formula; symmetry; case; method; formation enthalpy [eV atom⁻¹]; experiment
TaVC; #156; -; r²SCAN; -0.56; -
YScAl; #194; -; r²SCAN; -0.34; -
cubic Sc2O3; Ia-3; -; HSE; -3.74; formation enthalpy -1908.3 kJ/mol (cubic, 298 K)
NiIr3Si2; #115; -; r²SCAN; -0.54; -
Ba2CdGe2O7; P-421m; -; HSE; -2.18; -
orthorhombic Sc2Mo3O12; -; -; HSE; -2.54; -
La5GaTe4; #87; -; GGA-PBEsol; -1.40; -
GeO2; #43; -; r²SCAN; -1.66; GeO2 (phase not stated): formation enthalpy -580 kJ/mol (298 K)
ZrIr; Cmcm; -; r²SCAN; -0.97; -
ZrTiN; #59; -; r²SCAN; -1.35; -
Sc4GaS2; #63; -; r²SCAN; -1.45; -
NaCoAs; P4/nmm; -; r2SCAN+rVV10; -0.32; -
NaInTe2; #140; -; r²SCAN; -0.75; -
ordered Sn0.75Ge0.25O2; #154; -; HSE; -1.42; -
Ti2W2C3; #166; -; r²SCAN; -0.62; -
Cu2AlBS4; #82; -; r²SCAN; -0.70; -
Ba2UAs3; #12; -; r²SCAN; -1.27; -
Hg3(AsO4)2; R-3m; -; r²SCAN; -0.83; Hg3(AsO4)2 (P21/c): formation enthalpy -1271 kJ/mol (298 K)
Hf4CuSi4; #12; -; r²SCAN; -0.78; -
ordered W0.5Mo0.5O2; #65; -; r2SCAN+U; -2.11; -
TlTa3O9; #11; -; r²SCAN; -2.63; -
CaZnGe; #194; -; r²SCAN; -0.60; -
BaTi2As2O; #123; -; r²SCAN; -1.82; -
Sc3ZrCu2; P4/mmm; -; r2SCAN+rVV10; -0.16; -
PuPtP; P63/mmc; -; r²SCAN; -1.31; -
CsBe4P3; P4/mmm; -; r2SCAN+rVV10; -0.47; -
GdSbTe3; #160; -; r2SCAN+rVV10; -0.85; -
TiVGaN; #186; -; r²SCAN; -1.10; -
SrSn3Se4; #123; NM calculation; optB86b-vdW; -0.87; -
NaV2O4; #59; -; r²SCAN; -2.52; -
β-Cu2V2O7; #15; -; r²SCAN; -1.89; -
RhBe2; #70; -; r²SCAN; -0.50; -